Calculated properties

Crystal  System  Theory  Remark  Result
hexagonal BN  migration of the Cl interstitial, singly negative  CCSD(T) embedded in RPA+  this method missed its lab check  migration barrier (within the (0 0 1) plane) 0.25 eV
SiGe  Ta migration by the interstitial mechanism, ordered zinc-blende, charge 0, unpaired electrons: 1  RPA+ on HSE06's orbitals  If the spin changes on the way, to 3 unpaired electrons, the barrier in r2SCAN could be as low as 2.05 eV; If the spin changes on the way, to 3 unpaired electrons, the barrier in HSE06 could be as low as 2.01 eV  migration barrier (in all three dimensions) 2.29 eV